{"formula": "gaseous IrI4", "case": "name: iridium tetraiodide", "xc": "binary-encounter-Bethe (BEB) theory on G0W0 levels//ωB97X-D3(BJ)", "remark": "not checked against measurements", "σ_ion (total, electron impact, 10 eV) [Å²]": 1.02, "σ_ion (total, electron impact, 12 eV) [Å²]": 3.99, "σ_ion (total, electron impact, 15 eV) [Å²]": 9.54, "σ_ion (total, electron impact, 20 eV) [Å²]": 16.6, "σ_ion (total, electron impact, 30 eV) [Å²]": 24.6, "σ_ion (total, electron impact, 50 eV) [Å²]": 28.9}
{"formula": "gaseous MoF2(OH)", "case": "name: difluoro(hydroxo)molybdenum", "xc": "binary-encounter-Bethe (BEB) theory on Hartree-Fock orbitals with an ωB97M-V threshold", "remark": "not checked against measurements", "σ_ion (total, electron impact, 10 eV) [Å²]": 0.0595, "σ_ion (total, electron impact, 12 eV) [Å²]": 0.280, "σ_ion (total, electron impact, 15 eV) [Å²]": 0.683, "σ_ion (total, electron impact, 20 eV) [Å²]": 1.86}
{"formula": "gaseous Cr(CO)4(PF3)", "case": "name: tetracarbonyl(trifluorophosphine)chromium", "xc": "binary-encounter-Bethe (BEB) theory on Hartree-Fock orbitals with an ωB97M-V threshold", "remark": "not checked against measurements", "σ_ion (total, electron impact, 10 eV) [Å²]": 0.417, "σ_ion (total, electron impact, 12 eV) [Å²]": 0.958, "σ_ion (total, electron impact, 15 eV) [Å²]": 1.71, "σ_ion (total, electron impact, 20 eV) [Å²]": 3.67, "σ_ion (total, electron impact, 30 eV) [Å²]": 9.22, "σ_ion (total, electron impact, 50 eV) [Å²]": 15.2}
{"formula": "gaseous PhCN", "case": "name: benzonitrile", "xc": "binary-encounter-Bethe (BEB) theory on G0W0 levels//ωB97X-D3(BJ)", "remark": "not checked against measurements", "σ_ion (total, electron impact, 10 eV) [Å²]": 0.0184, "σ_ion (total, electron impact, 12 eV) [Å²]": 0.561, "σ_ion (total, electron impact, 15 eV) [Å²]": 2.05, "σ_ion (total, electron impact, 20 eV) [Å²]": 5.42, "σ_ion (total, electron impact, 30 eV) [Å²]": 10.6, "σ_ion (total, electron impact, 50 eV) [Å²]": 15.1}
{"formula": "gaseous TaPhF4", "case": "name: tetrafluoro(phenyl)tantalum", "xc": "binary-encounter-Bethe (BEB) theory on G0W0 levels//ωB97X-D3(BJ)", "remark": "not checked against measurements", "σ_ion (total, electron impact, 10 eV) [Å²]": 0.0425, "σ_ion (total, electron impact, 12 eV) [Å²]": 0.679, "σ_ion (total, electron impact, 15 eV) [Å²]": 2.10, "σ_ion (total, electron impact, 20 eV) [Å²]": 6.18, "σ_ion (total, electron impact, 30 eV) [Å²]": 13.0, "σ_ion (total, electron impact, 50 eV) [Å²]": 19.2}
{"formula": "gaseous InH2(SMe)", "case": "name: dihydrido(methanethiolato)indium", "xc": "binary-encounter-Bethe (BEB) theory on G0W0 levels//ωB97X-D3(BJ)", "remark": "not checked against measurements", "σ_ion (total, electron impact, 10 eV) [Å²]": 0.223, "σ_ion (total, electron impact, 12 eV) [Å²]": 1.14, "σ_ion (total, electron impact, 15 eV) [Å²]": 2.85, "σ_ion (total, electron impact, 20 eV) [Å²]": 5.77, "σ_ion (total, electron impact, 30 eV) [Å²]": 9.50, "σ_ion (total, electron impact, 50 eV) [Å²]": 12.2}
{"formula": "gaseous SnCl3(StBu)", "case": "name: (tert-butanethiolato)trichlorotin", "xc": "binary-encounter-Bethe (BEB) theory on G0W0 levels//ωB97X-D3(BJ)", "remark": "not checked against measurements", "σ_ion (total, electron impact, 10 eV) [Å²]": 0.0270, "σ_ion (total, electron impact, 12 eV) [Å²]": 0.560, "σ_ion (total, electron impact, 15 eV) [Å²]": 3.96, "σ_ion (total, electron impact, 20 eV) [Å²]": 10.9, "σ_ion (total, electron impact, 30 eV) [Å²]": 20.4, "σ_ion (total, electron impact, 50 eV) [Å²]": 27.6}
{"formula": "gaseous GeCl(OH)2", "case": "name: chlorodihydroxogermanium", "xc": "binary-encounter-Bethe (BEB) theory on G0W0 levels//ωB97X-D3(BJ)", "remark": "not checked against measurements", "σ_ion (total, electron impact, 10 eV) [Å²]": 0.0418, "σ_ion (total, electron impact, 12 eV) [Å²]": 0.199, "σ_ion (total, electron impact, 15 eV) [Å²]": 1.30, "σ_ion (total, electron impact, 20 eV) [Å²]": 3.56, "σ_ion (total, electron impact, 30 eV) [Å²]": 6.85, "σ_ion (total, electron impact, 50 eV) [Å²]": 9.70}
{"formula": "gaseous BCl2(NMe2)", "case": "name: dichloro(dimethylamino)borane", "xc": "binary-encounter-Bethe (BEB) theory on G0W0 levels//ωB97X-D3(BJ)", "remark": "not checked against measurements", "σ_ion (total, electron impact, 10 eV) [Å²]": 0.00635, "σ_ion (total, electron impact, 12 eV) [Å²]": 0.355, "σ_ion (total, electron impact, 15 eV) [Å²]": 1.99, "σ_ion (total, electron impact, 20 eV) [Å²]": 5.77, "σ_ion (total, electron impact, 30 eV) [Å²]": 11.2, "σ_ion (total, electron impact, 50 eV) [Å²]": 15.7}
{"formula": "gaseous SbH2(OiPr)", "case": "name: dihydrido(isopropoxo)antimony", "xc": "binary-encounter-Bethe (BEB) theory on G0W0 levels//ωB97X-D3(BJ)", "remark": "not checked against measurements", "σ_ion (total, electron impact, 10 eV) [Å²]": 0.0298, "σ_ion (total, electron impact, 12 eV) [Å²]": 0.705, "σ_ion (total, electron impact, 15 eV) [Å²]": 2.52, "σ_ion (total, electron impact, 20 eV) [Å²]": 6.22, "σ_ion (total, electron impact, 30 eV) [Å²]": 11.4, "σ_ion (total, electron impact, 50 eV) [Å²]": 15.3}
{"formula": "gaseous Te(CF3)Cl", "case": "name: chloro(trifluoromethyl)tellurium", "xc": "binary-encounter-Bethe (BEB) theory on G0W0 levels//ωB97X-D3(BJ)", "remark": "not checked against measurements", "σ_ion (total, electron impact, 10 eV) [Å²]": 0.202, "σ_ion (total, electron impact, 12 eV) [Å²]": 0.698, "σ_ion (total, electron impact, 15 eV) [Å²]": 1.96, "σ_ion (total, electron impact, 20 eV) [Å²]": 4.40, "σ_ion (total, electron impact, 30 eV) [Å²]": 8.32, "σ_ion (total, electron impact, 50 eV) [Å²]": 11.8}
{"formula": "gaseous MoBr2(CO)3", "case": "name: dibromotricarbonylmolybdenum", "xc": "binary-encounter-Bethe (BEB) theory on G0W0 levels//ωB97X-D3(BJ)", "remark": "not checked against measurements; a ground state's spin is unsure", "σ_ion (total, electron impact, 10 eV) [Å²]": 0.364, "σ_ion (total, electron impact, 12 eV) [Å²]": 1.50, "σ_ion (total, electron impact, 15 eV) [Å²]": 4.34, "σ_ion (total, electron impact, 20 eV) [Å²]": 8.99, "σ_ion (total, electron impact, 30 eV) [Å²]": 15.8, "σ_ion (total, electron impact, 50 eV) [Å²]": 21.2}
{"formula": "gaseous Se(NH2)(OtBu)", "case": "name: amido(tert-butoxo)selenium", "xc": "binary-encounter-Bethe (BEB) theory on Hartree-Fock orbitals with an ωB97M-V threshold", "remark": "not checked against measurements", "σ_ion (total, electron impact, 10 eV) [Å²]": 0.381, "σ_ion (total, electron impact, 12 eV) [Å²]": 0.922, "σ_ion (total, electron impact, 15 eV) [Å²]": 2.37, "σ_ion (total, electron impact, 20 eV) [Å²]": 6.08, "σ_ion (total, electron impact, 30 eV) [Å²]": 11.8, "σ_ion (total, electron impact, 50 eV) [Å²]": 16.8}
{"formula": "gaseous V(SMe)4", "case": "name: tetrakis(methanethiolato)vanadium", "xc": "binary-encounter-Bethe (BEB) theory on Hartree-Fock orbitals with an ωB97M-V threshold", "remark": "not checked against measurements; its ionization threshold is unsure", "σ_ion (total, electron impact, 10 eV) [Å²]": 0.289, "σ_ion (total, electron impact, 12 eV) [Å²]": 1.99, "σ_ion (total, electron impact, 15 eV) [Å²]": 5.57, "σ_ion (total, electron impact, 20 eV) [Å²]": 12.2, "σ_ion (total, electron impact, 30 eV) [Å²]": 21.2, "σ_ion (total, electron impact, 50 eV) [Å²]": 28.2}
{"formula": "gaseous TeHEt", "case": "name: ethylhydridotellurium", "xc": "binary-encounter-Bethe (BEB) theory on G0W0 levels//ωB97X-D3(BJ)", "remark": "not checked against measurements", "σ_ion (total, electron impact, 10 eV) [Å²]": 0.688, "σ_ion (total, electron impact, 12 eV) [Å²]": 1.56, "σ_ion (total, electron impact, 15 eV) [Å²]": 3.26, "σ_ion (total, electron impact, 20 eV) [Å²]": 6.13, "σ_ion (total, electron impact, 30 eV) [Å²]": 9.79, "σ_ion (total, electron impact, 50 eV) [Å²]": 12.1}
{"formula": "gaseous SeH(NHtBu)", "case": "name: (tert-butylamido)hydridoselenium", "xc": "binary-encounter-Bethe (BEB) theory on Hartree-Fock orbitals with an ωB97M-V threshold", "remark": "not checked against measurements", "σ_ion (total, electron impact, 10 eV) [Å²]": 0.289, "σ_ion (total, electron impact, 12 eV) [Å²]": 0.927, "σ_ion (total, electron impact, 15 eV) [Å²]": 2.50, "σ_ion (total, electron impact, 20 eV) [Å²]": 6.24, "σ_ion (total, electron impact, 30 eV) [Å²]": 11.7, "σ_ion (total, electron impact, 50 eV) [Å²]": 16.2}
{"formula": "gaseous SiMe3(vinyl)", "case": "name: vinyltrimethylsilane", "xc": "binary-encounter-Bethe (BEB) theory on G0W0 levels//ωB97X-D3(BJ)", "remark": "not checked against measurements", "σ_ion (total, electron impact, 10 eV) [Å²]": 0.00563, "σ_ion (total, electron impact, 12 eV) [Å²]": 0.636, "σ_ion (total, electron impact, 15 eV) [Å²]": 2.50, "σ_ion (total, electron impact, 20 eV) [Å²]": 6.93, "σ_ion (total, electron impact, 30 eV) [Å²]": 13.1, "σ_ion (total, electron impact, 50 eV) [Å²]": 17.7}
{"formula": "gaseous Ni(PF3)2", "case": "name: bis(trifluorophosphine)nickel", "xc": "binary-encounter-Bethe (BEB) theory on G0W0 levels//ωB97X-D3(BJ)", "remark": "not checked against measurements", "σ_ion (total, electron impact, 10 eV) [Å²]": 0.414, "σ_ion (total, electron impact, 12 eV) [Å²]": 0.918, "σ_ion (total, electron impact, 15 eV) [Å²]": 1.71, "σ_ion (total, electron impact, 20 eV) [Å²]": 3.76, "σ_ion (total, electron impact, 30 eV) [Å²]": 8.41, "σ_ion (total, electron impact, 50 eV) [Å²]": 13.4}
{"formula": "gaseous iPr-amd", "case": "name: the neutral radical of the N,N'-diisopropylacetamidinato ligand", "xc": "binary-encounter-Bethe (BEB) theory on Hartree-Fock orbitals with an ωB97M-V threshold", "remark": "not checked against measurements", "σ_ion (total, electron impact, 10 eV) [Å²]": 0.190, "σ_ion (total, electron impact, 12 eV) [Å²]": 0.636, "σ_ion (total, electron impact, 15 eV) [Å²]": 2.21}
{"formula": "gaseous Fe(PF3)3", "case": "name: tris(trifluorophosphine)iron", "xc": "binary-encounter-Bethe (BEB) theory on Hartree-Fock orbitals with an ωB97M-V threshold", "remark": "not checked against measurements", "σ_ion (total, electron impact, 10 eV) [Å²]": 0.283, "σ_ion (total, electron impact, 12 eV) [Å²]": 0.622, "σ_ion (total, electron impact, 15 eV) [Å²]": 1.23, "σ_ion (total, electron impact, 20 eV) [Å²]": 2.61}
{"formula": "gaseous CoCl2(PMe3)", "case": "name: dichloro(trimethylphosphine)cobalt", "xc": "binary-encounter-Bethe (BEB) theory on G0W0 levels//ωB97X-D3(BJ)", "remark": "not checked against measurements", "σ_ion (total, electron impact, 10 eV) [Å²]": 0.0740, "σ_ion (total, electron impact, 12 eV) [Å²]": 0.923, "σ_ion (total, electron impact, 15 eV) [Å²]": 3.33, "σ_ion (total, electron impact, 20 eV) [Å²]": 8.18, "σ_ion (total, electron impact, 30 eV) [Å²]": 15.2, "σ_ion (total, electron impact, 50 eV) [Å²]": 21.2}
{"formula": "gaseous HfH(iPr)3", "case": "name: hydridotriisopropylhafnium", "xc": "binary-encounter-Bethe (BEB) theory on Hartree-Fock orbitals with an ωB97M-V threshold", "remark": "not checked against measurements", "σ_ion (total, electron impact, 10 eV) [Å²]": 0.976, "σ_ion (total, electron impact, 12 eV) [Å²]": 2.30}
{"formula": "gaseous RuCl2Br", "case": "name: bromodichlororuthenium", "xc": "binary-encounter-Bethe (BEB) theory on G0W0 levels//ωB97X-D3(BJ)", "remark": "not checked against measurements", "σ_ion (total, electron impact, 10 eV) [Å²]": 0.0150, "σ_ion (total, electron impact, 12 eV) [Å²]": 0.539, "σ_ion (total, electron impact, 15 eV) [Å²]": 2.89, "σ_ion (total, electron impact, 20 eV) [Å²]": 6.97, "σ_ion (total, electron impact, 30 eV) [Å²]": 12.0, "σ_ion (total, electron impact, 50 eV) [Å²]": 15.7}
{"formula": "gaseous WF3Cl2", "case": "name: dichlorotrifluorotungsten", "xc": "binary-encounter-Bethe (BEB) theory on G0W0 levels//ωB97X-D3(BJ)", "remark": "not checked against measurements", "σ_ion (total, electron impact, 10 eV) [Å²]": 0.0446, "σ_ion (total, electron impact, 12 eV) [Å²]": 0.168, "σ_ion (total, electron impact, 15 eV) [Å²]": 1.13, "σ_ion (total, electron impact, 20 eV) [Å²]": 3.88, "σ_ion (total, electron impact, 30 eV) [Å²]": 8.36, "σ_ion (total, electron impact, 50 eV) [Å²]": 12.5}